First-principles data

With PW91, we obtain for PtCu2Al (space group R-3m, rhombohedral) a DOS within ~0.2 eV of EF of 0.288 states/eV per atom.